Q: What does MACE-MPA-0 (machine-learned potential) give for the (100) surface of SScSe (P21) (3.7 Å slab) (remark: doubtful: the cell's symmetry or starting geometry may have kept it from a lower structure)?
A: The surface energy is 0.41 J/m2.

Task: estimate the r2SCAN result for the (110) surface of Cr2TaW (Fm-3m) (4.3 Å slab).
Answer: surface energy 3.20 J/m2

Task: estimate the r2SCAN result for the (010) surface of LaNi4Y2Zn2 (C2/m) (8.2 Å slab).
Answer: surface energy 1.42 J/m2

Task: estimate the r2SCAN+D3(BJ) result for the (110) surface of NbO4Sc (C2/m) (11.1 Å slab).
Answer: surface energy 0.93 J/m2

Task: estimate the LDA result for the (110) surface of AgNiTi (I4mm) (8.9 Å slab) (remark: doubtful: it includes the strain energy of another functional's geometry).
Answer: surface energy 2.07 J/m2

Task: estimate the r2SCAN+D3(BJ) result for the (110) surface of PdCuZnAl (P4mm) (8.6 Å film).
Answer: surface energy 1.69 J/m2

Q: What does WC give for the (100) surface of GaI5Rb4 (I4) (16.9 Å slab) (remark: doubtful: it includes the strain energy of another functional's geometry)?
A: The surface energy is 0.13 J/m2.

Task: estimate the HISS result for the (100) surface of Cs3I5Rb2 (C2/m) (22.9 Å slab) (remark: doubtful: it includes the strain energy of another functional's geometry).
Answer: surface energy 0.21 J/m2

Task: estimate the LDA result for the (110) surface of CrAl (P4/nmm) (12.6 Å film) (remark: doubtful: it includes the strain energy of another functional's geometry).
Answer: surface energy 2.23 J/m2

Task: estimate the r2SCAN+rVV10 result for the (11-20) surface of FeLa2O6Sn (R-3) (11.6 Å slab) (remark: not the ground state; doubtful: it includes the strain energy of another functional's geometry).
Answer: surface energy 0.91 J/m2

Q: What does r2SCAN+rVV10 give for the (11-20) surface of LaSeSrTe (R3m) (11.0 Å slab)?
A: The surface energy is 0.89 J/m2.

Task: estimate the PET-OMAD-S (machine-learned potential) result for the (110) surface of MgTiIrAl (F-43m) (17.5 Å film).
Answer: surface energy 1.56 J/m2

Task: estimate the r2SCAN+rVV10 result for the (110) surface of Cl2FRb (P4/mmm) (8.4 Å slab).
Answer: surface energy 0.18 J/m2

Q: What does vdW-DF3-opt1 give for the (010) surface of NbV2C (Cmcm) (13.2 Å film) (remark: doubtful: it includes the strain energy of another functional's geometry)?
A: The surface energy is 3.16 J/m2.

Task: estimate the r2SCAN+rVV10 result for the (100) surface of Ni5Ru4V4 (I4/m) (13.8 Å slab).
Answer: surface energy 3.35 J/m2

Task: estimate the r2SCAN+rVV10 result for the (010) surface of Hf2NiGeSi (C2/m) (7.7 Å film) (remark: doubtful: it includes the strain energy of another functional's geometry).
Answer: surface energy 2.63 J/m2